An O atom (neighbours Ga at 1.83 Å (which has 4 O), In at 2.12 Å (4 O), In at 2.18 Å (6 O); 4.22 Å from the defect) at an O vacancy holding one H (charge 0; as H on metal; the missing O was bonded to 1 In, 1 Ga and 1 Zn; nearest metals Zn at 1.9 Å, Ga at 1.9 Å, In at 2.2 Å, Ga at 3.3 Å and Ga at 3.8 Å) in In-Ga-Zn oxide (amorphous, 3:2:1 metal atomic ratio) was studied in r²SCAN (remark: not checked against measurements; a learned potential made the glass; this form is never the stable one in HSE06), where its contact hyperfine parameter for O-17 equals -81.0 MHz, its ¹⁷O HFC tensor principal value of least magnitude equals -66.0 MHz, its intermediate-magnitude principal value of the ¹⁷O hyperfine tensor equals -67.0 MHz and its principal value of A(¹⁷O) with the largest magnitude equals -111 MHz.

Within a collision-limit estimate on ωB97M-V//PBE0-D3(BJ), the gas-phase reaction GaMe2(CF3) → GaMe(CF3) + Me (remark: not checked against measurements) is found to have a common logarithm of an upper bound on the high-pressure-limit rate constant in s⁻¹ at 200 °C of -18.0, a common logarithm of an upper bound on the high-pressure-limit rate constant in s⁻¹ at 300 °C of -11.8 and a common logarithm of an upper bound on the high-pressure-limit rate constant in s⁻¹ at 400 °C of -7.4.

Within PBEsol on HSE06 geometries, a Zn-on-Ga antisite defect in ZnGaInO<sub>4</sub> in P2/m (Ga and Zn ordered in rows, charge +1, spin 1, about Cs symmetry, nucleus: In with 6 O at 2.14 to 2.24 Å, 3.28 Å from the atom with the most spin, mean of 2 alike) (remark: the isotropic part lacks core polarization) is found to have a Fermi contact hyperfine parameter a of ¹¹⁵In of -20.5 MHz and an axial hyperfine parameter b for indium-115 (with A∥ = a + 2b) of 0.35 MHz.

a free pair of neutral chromium and barium atoms (lowest state found, referenced to the free atoms) was studied in scalar-relativistic r2SCAN (remark: not checked against measurements), where its pair interaction energy at an interatomic distance of 2.2 Å equals 0.768 eV, its pair interaction energy at an interatomic distance of 2.4 Å equals 0.153 eV, its pair interaction energy at an interatomic distance of 2.6 Å equals -0.161 eV and its pair interaction energy at an interatomic distance of 2.8 Å equals -0.410 eV.